Computed values

Compound	Space group	System	Functional	Remark	Largest shift of a host atom [Å]
MgZr3C2	P63/mmc	neutral C interstitial, 36-atom cell	r²SCAN	-	0.146
double perovskite Sr2CoNbO6	Fm-3m	neutral interstitial Li, supercell of 40 atoms	r²SCAN	doubtful: the cells may be in different spin or electronic states, so their differences needn't come from the stated change	0.369
SrAg3Ga2	P-1	neutral interstitial C, supercell of 24 atoms	PBEsol	-	0.639
Zr2AgIn	P4/mmm	neutral O interstitial, 32-atom cell	r²SCAN	-	0.301